Simulation summary

We ran RPBE//r2SCAN+rVV10 on the reaction AsH3(g) → AsH2* + H* (dissociative adsorption) at the two atoms of one dimer (bare Ge and bare Ge) on clean Si(001)-(2×1) surface (2.36 nm² simulation cell) (remark: not checked against measurements; the adsorbed state is at another site) and found that its E_ads before reaction (negative = bound) is -0.38 eV.

We ran RPBE//r2SCAN+rVV10 on the etch step (*Si)2(*SiF)Si• + XeF2(g) → (*Si)2(*SiF)SiF + XeF(g) (the dangling bond taking F from XeF2) on fluorine-passivated Si(100)-2×1 surface with one fluorine atom on each dimer atom (lateral cell size: 1.18 nm²) (remark: not checked against measurements) and found that its adsorption energy E_ads before reaction (negative = exothermic) is 0.04 eV, its reaction energy ΔEr (free reactants → free products) is -2.88 eV, its ΔE_rxn from isolated reactants to adsorbed products (before desorption) is -2.79 eV and its desorption energy E_des of the volatile product is -0.09 eV.

We ran HSE06-D3(BJ)//r2SCAN+rVV10 with a ωB97M-V cluster correction on the etch step (*O)3Si(SH) + HF(g) → (*O)3SiF + H2S(g) (HF replacing SH) on SiO₂(101) surface in the α-cristobalite phase with a silanol number of 4.9 OH/nm² (single silanols) (lateral cell size: 1.63 nm²) (remark: not checked against measurements) and found that its adsorption energy E_ads before reaction (negative = exothermic) is -0.45 eV, its reaction energy ΔEr (free reactants → free products) is -0.69 eV, its ΔE_rxn from isolated reactants to adsorbed products (before desorption) is -0.99 eV and its desorption energy E_des of the volatile product is 0.29 eV.

When the reaction GeH2(g) + Cl* → GeH2Cl* (insertion in a surface bond) at a surface Ge atom on Ge(001)-(2×1)-Cl surface (2.56 nm² simulation cell) is calculated with ωB97M-V//r2SCAN+rVV10 (remark: not checked against measurements), the E_ads before reaction (negative = bound) is -1.21 eV and the E_rxn (product vs. separated reactants) is -2.17 eV.

When the reaction O-H* + Hf(NEtMe)4 → O-Hf(NEtMe)3* + HNEtMe (first ligand exchange) on hydroxylated monoclinic HfO2(-111), with 2.3 terminal OH and 2.3 bridging OH per nm² (1.31 nm² cell) is calculated with ωB97M-V//r2SCAN+rVV10 (remark: not checked against measurements), the E_ads before reaction (negative = bound) is -2.91 eV, the net reaction energy including product desorption, from separated reactants to separated products is -3.47 eV, the reaction energy for the lowest-energy site found, between separated reactants and separated products is -3.53 eV and the energy of reaction from isolated reactants to adsorbed products, before any product desorbs is -3.50 eV.

When the etch step (*N)ZrF3 + HF(g) → *NH + ZrF4(g) (HF breaking the last Zr-N back bond; once the site has reacted with 2 HF; Zr in place of the reacting Si atom; the site also has a dative bond to *NH2) on β-Si₃N₄(0001) slab capped with 6.0 NH₂/nm² and 6.0 NH/nm² (lateral cell size: 1.50 nm²) is calculated with rev-vdW-DF2//r2SCAN+rVV10 (remark: not checked against measurements; a lower adsorbed state, with the proton already passed, may exist), the adsorption energy E_ads before reaction (negative = exothermic) is -0.70 eV.

We ran ωB97M-V//r2SCAN+rVV10 on the etch step *AlF + HF(g) → *AlF-F + H (on 1 O) (HF splitting its H-F bond; once the site has reacted with 1 HF) on clean α-Al₂O₃(0001) (in-plane supercell area: 1.37 nm2) (remark: not checked against measurements) and found that its E_ads before reaction (negative = bound) is -0.66 eV, its product energy with respect to the separated reactants is -0.32 eV and its energy of the lowest-lying product found for the same dissociation relative to the separated reactants (connectivity may differ from that written) is -0.70 eV.

We ran r2SCAN+rVV10 on the reaction H2(g) + CH3* → H* + CH4(g) (exchange with a surface group; the molecule's H atom bonds to the surface group's C atom, and the rest of the molecule stays on the surface) at a surface Ga atom at the trench's edge on otherwise clean GaAs(001) with the β2(2×4) reconstruction (with an H-terminated As neighbour, 2.55 nm² supercell) (remark: not checked against measurements) and found that its E_ads before reaction (negative = bound) is -0.09 eV, its net reaction energy including product desorption, from separated reactants to separated products is -0.27 eV, its energy of reaction from isolated reactants to adsorbed products, before any product desorbs is -0.49 eV and its desorption energy of the gas-phase product is 0.22 eV.